First-principles data

[DFT-r2SCAN] Li2PtSi [F-43m]: electrical resistivity of a square nanowire 8 nm wide at 300 K (r2SCAN) = 20.6 micro-ohm cm